Calculated properties

CaCo2Pt10Sn3 in P4/mmm, (114) surface by RPBE → energy of hydrogen adsorption with the revised Perdew–Burke–Ernzerhof (RPBE) functional -0.58 eV, OH adsorption energy using the revised PBE functional of Hammer, Hansen and Nørskov -0.04 eV, energy of adsorption of H minus that of OH using the Hammer–Hansen–Nørskov revised PBE (RPBE) functional -0.54 eV
τ-boride Ni21B6Sb2(111) slab by RPBE → energy of hydrogen adsorption with the revised Perdew–Burke–Ernzerhof (RPBE) functional -0.47 eV, OH adsorption energy using the revised PBE functional of Hammer, Hansen and Nørskov 0.26 eV, energy of adsorption of H minus that of OH using the Hammer–Hansen–Nørskov revised PBE (RPBE) functional -0.73 eV